Calculated properties

Task: estimate the HSE06 result for a Si vacancy near the interface of SiO2 on the polar faces of 4H-SiC (model 4) (6.4 Å into the 4H-SiC from interface 2, the C face, (000-1), of 4H-SiC against SiO2, at a site bonded to 4 C) (remark: one site in one model; the defect moves or rebonds away from this site; this method missed its lab check).
Answer: transition level above valence band of 4H-SiC (+2/+1) 1.24 eV, transition level below conduction band of 4H-SiC (+2/+1) 1.89 eV, transition level above valence band of amorphous SiO2 (+2/+1) 3.78 eV and transition level below conduction band of amorphous SiO2 (+2/+1) 3.69 eV